Simulation summary

When the gas-phase reaction Ru(C2H5)Cp(CO)2 + cyclo[CH2SiH2CH2SiH2] → Ru(CH2SiH2CH2SiH2CH2CH3)Cp(CO)2 (second reactant: a molecular model of a carbosilane ring of two Si; surface modeled: a low-k organosilicate) is calculated with PBE0-D3(BJ)//ωB97X-D3(BJ) (remark: not checked against measurements; part of the path wasn't followed, so the barrier may be higher), the TS enthalpy at 298 K relative to separated reactants (singlet pathway, step 1 of 2) is 213.1 kJ mol⁻¹.
When the gas-phase formation of Ta(C2H5)Cl4 and Al(C2H5)2Cl from TaCl5 and Al(C2H5)3 via ligand exchange is calculated with ωB97M-V//ωB97X-D3(BJ) (remark: not checked against measurements), the TS enthalpy at 298 K relative to separated reactants (singlet pathway, step 2 of 2) is -75.5 kJ mol⁻¹.